DFT results

FeCo₄Al in C2/m, monoclinic, compare: mixture | BEEF-vdW | BEEF-vdW formation energy: -0.159 eV per atom | formation energy uncertainty from the BEEF-vdW ensemble: 0.020 eV per atom | ensemble spread of the energy of decomposition into competing phases: 12 meV atom⁻¹ | ensemble probability of stability against decomposition into its competing phases: 0.00 %
Y₂Pt₂In in P4/mbm, tetragonal, compare: mixture | BEEF-vdW | BEEF-vdW formation energy: -1.081 eV per atom | formation energy uncertainty from the BEEF-vdW ensemble: 0.146 eV per atom | ensemble spread of the energy of decomposition into competing phases: 16 meV atom⁻¹ | ensemble probability of stability against decomposition into its competing phases: 32 %
FeIr₄ in I4/m, tetragonal, compare: elements | BEEF-vdW | BEEF-vdW formation energy: -0.060 eV per atom | formation energy uncertainty from the BEEF-vdW ensemble: 0.028 eV per atom
Nb₂CS MAX phase, compare: mixture | BEEF-vdW | BEEF-vdW formation energy: -0.793 eV per atom | formation energy uncertainty from the BEEF-vdW ensemble: 0.158 eV per atom | ensemble spread of the energy of decomposition into competing phases: 22 meV atom⁻¹ | ensemble probability of stability against decomposition into its competing phases: 21 %
dolomite-type SrSn(BO₃)₂, compare: mixture | BEEF-vdW | BEEF-vdW formation energy: -2.431 eV per atom | formation energy uncertainty from the BEEF-vdW ensemble: 0.231 eV per atom | ensemble spread of the energy of decomposition into competing phases: 26 meV atom⁻¹ | ensemble probability of stability against decomposition into its competing phases: 97 %
Pt₃Si in C2/m, monoclinic, compare: mixture | BEEF-vdW | BEEF-vdW formation energy: -0.492 eV per atom | formation energy uncertainty from the BEEF-vdW ensemble: 0.092 eV per atom | ensemble spread of the energy of decomposition into competing phases: 42 meV atom⁻¹ | ensemble probability of stability against decomposition into its competing phases: 25 % [expt.: Pt3Si (phase not stated): formation enthalpy -211 kJ/mol, or -0.546 eV/atom (298 K)]